With DFT (r2SCAN), we obtain for a Ga atom (with a share of the trapped electrons; neighbours O at 1.85, 1.88 and 1.91 Å; nearest metal Ga at 2.48 Å; 3.45 Å from the defect) at interstitial H (charge -1; as a hydroxyl; nearest metals Ga at 2.6 Å, Zn at 2.7 Å, Ga at 3.1 Å, Ga at 3.2 Å and Ga at 3.3 Å) in amorphous ternary oxide containing gallium and zinc in a mole ratio of 5 to 1 (remark: such values missed their lab check; a learned potential made the glass; metals trap two of the electrons, and in HSE06 such forms are almost never as stable as charge +1; includes a lasting rearrangement of the glass) a quadrupole coupling C_Q of ⁷¹Ga of -18.3 MHz and a field-gradient asymmetry η of 0.55.

With LAK on r2SCAN geometries, we obtain for a Ga atom (bonded to 4 O; 2.14 Å from the defect) at an O vacancy (charge 0; the missing O was bonded to 1 In, 1 Ga and 1 Zn; nearest metals In at 1.7 Å, Zn at 2.0 Å, Ga at 2.1 Å, Zn at 2.8 Å and Ga at 3.1 Å) in InGaZnO₄ quenched into the amorphous state at 3 K ps⁻¹ (remark: such values missed their lab check; a learned potential made the glass; it may ionize in a larger cell) a quadrupole coupling C_Q of ⁷¹Ga of -16.4 MHz.

Calculations on a Ga atom (bonded to 5 O at 1.84 to 2.01 Å) in amorphous Ga2O3 (defect-free, quenched sample 4) with DFT (r2SCAN) (remark: such values missed their lab check; a learned potential made the glass) yield a quadrupole coupling C_Q of ⁷¹Ga of -10.5 MHz and a field-gradient asymmetry η of 0.62.

Calculations on a Ga atom (bonded to 4 O; 3.94 Å from the defect) at interstitial H (charge -1; as H on metal; nearest metals Ga at 1.8 Å, In at 2.0 Å, Zn at 2.5 Å, In at 3.1 Å and Ga at 3.2 Å) in non-crystalline In–Ga–Zn oxide with [In]:[Ga]:[Zn] = 2:1:1 with DFT (r2SCAN) (remark: such values missed their lab check; a learned potential made the glass; usually not the lowest form at this charge) yield a quadrupole coupling C_Q of ⁷¹Ga of -15.6 MHz and a field-gradient asymmetry η of 0.79.

With HSE06 on r2SCAN geometries, we obtain for a Ga atom (bonded to 4 O; 2.88 Å from the defect) at an O vacancy holding two H (charge 0; as two H on metals; the missing O was bonded to 2 In and 1 Ga; nearest metals Ga at 1.8 Å, In at 2.1 Å, In at 2.4 Å, Ga at 3.4 Å and Zn at 3.5 Å) in non-crystalline In–Ga–Zn oxide with [In]:[Ga]:[Zn] = 3:1:2 (remark: such values missed their lab check; a learned potential made the glass) a quadrupole coupling C_Q of ⁷¹Ga of 13.3 MHz.

Calculations on a Ga atom (neighbours O at 1.79, 1.84 and 1.90 Å; H at 1.64 Å; nearest metal Ga at 3.00 Å; 1.64 Å from the defect) at an O vacancy holding one H (charge +1; as H on metal; the missing O was bonded to 3 Ga; nearest metals Ga at 1.8 Å, Ga at 2.0 Å, Ga at 2.3 Å, Ga at 3.3 Å and Zn at 3.4 Å) in amorphous Ga-Zn oxide (Ga:Zn = 2:1) with LAK on r2SCAN geometries (remark: such values missed their lab check; a learned potential made the glass) yield a quadrupole coupling C_Q of ⁷¹Ga of 20.5 MHz and a field-gradient asymmetry η of 0.36.

With HSE06 on r2SCAN geometries, we obtain for a Ga atom (bonded to 4 O at 1.83 to 1.90 Å) (the higher in coupling of 2 such) in amorphous In-Ga-Zn oxide (In:Ga:Zn = 1:3:2) (defect-free, quenched sample 1) (remark: such values missed their lab check; a learned potential made the glass) a quadrupole coupling C_Q of ⁷¹Ga of 14.8 MHz.

With DFT (r2SCAN), we obtain for a Ga atom (bonded to 5 O; 3.75 Å from the defect) at an O vacancy holding one H (charge +1; as H on metal; the missing O was bonded to 2 In and 2 Ga; nearest metals In at 2.2 Å, Ga at 2.4 Å, Ga at 2.4 Å, In at 2.8 Å and Ga at 3.4 Å) in amorphous In-Ga oxide (In:Ga = 1:1) (remark: such values missed their lab check; a learned potential made the glass) a quadrupole coupling C_Q of ⁷¹Ga of 12.9 MHz and a field-gradient asymmetry η of 0.38.

With HSE06 on r2SCAN geometries, we obtain for a Ga atom (bonded to 4 O at 1.78 to 1.92 Å) in amorphous In-Ga-Zn oxide (In:Ga:Zn = 1:3:6) (defect-free, quenched sample 2) (remark: such values missed their lab check; a learned potential made the glass) a quadrupole coupling C_Q of ⁷¹Ga of -22.7 MHz.